orthorhombic Sc4ON (Imma) / r²SCAN / Drude plasma frequency: 2.55 eV / r.m.s. Fermi speed: 2.42 ×10⁵ m/s / ρλ: 21.1 ×10⁻¹⁶ Ω m² / smallest intraband plasma frequency: 2.53 eV / Drude plasma energy (maximum over directions): 2.56 eV / ρλ product along the best axis: 20.7 ×10⁻¹⁶ Ω m²
AcScZn2Al2 (P-3m1) / r²SCAN / Drude plasma frequency: 3.83 eV / r.m.s. Fermi speed: 5.09 ×10⁵ m/s / ρλ: 18.3 ×10⁻¹⁶ Ω m² / smallest intraband plasma frequency: 2.17 eV / Drude plasma energy (maximum over directions): 4.44 eV / ρλ product along the best axis: 14.1 ×10⁻¹⁶ Ω m²